First-principles data

dimerized surface with HS–Si–Si(O)(O)–Cl units at an applied strain of −0.5%
functional: PBE
strain and crowding energy: 0.88 eV per dimer
ionisation energy: 5.16 eV

dimer-reconstructed surface with H3CO–Si(O)(O)–Si–Cl units
functional: PBE
strain and crowding energy: 0.73 eV per dimer
ionisation energy: 4.54 eV

+1.5%-strained HO–Si(NH)–O–Si–Br dimer structure
functional: PBE
strain and crowding energy: 0.56 eV per dimer

H–Si(NH)–O–Si(O)–H dimers at +2% strain
functional: PBE
strain and crowding energy: 1.48 eV per dimer

CH2-bridged dimer H3CO–Si(NH)(O)–CH2–Si–H with −1% applied strain
functional: PBE
strain and crowding energy: 1.42 eV per dimer
ionisation energy: 3.08 eV

F–Si(O)–CH2–Si–F dimers
functional: PBE
strain and crowding energy: 0.98 eV per dimer
ionisation energy: 5.47 eV

surface of H3C–Si–CH2–Si(NH)–OH dimers subjected to a strain of −1%
functional: PBE
strain and crowding energy: 1.77 eV per dimer
ionisation energy: 3.51 eV

F–Si–Si–Br surface dimer under +1% strain
functional: PBE
strain and crowding energy: 0.17 eV per dimer
ionisation energy: 5.76 eV

+0.5% strained surface of HO–Si–S–Si(CH2)–OH dimers
functional: PBE
strain and crowding energy: 1.41 eV per dimer
ionisation energy: 4.77 eV

F-Si(O)-Si-SH surface dimer
functional: PBE
strain and crowding energy: 0.87 eV per dimer
ionisation energy: 5.58 eV

+0.5%-strained HO–Si(O)–O–Si–H dimer structure
functional: PBE
strain and crowding energy: 0.45 eV per dimer
ionisation energy: 5.36 eV

HO–Si(NH)–S–Si(O)–OH dimers at +0.5% strain
functional: PBE
strain and crowding energy: 1.43 eV per dimer
ionisation energy: 5.08 eV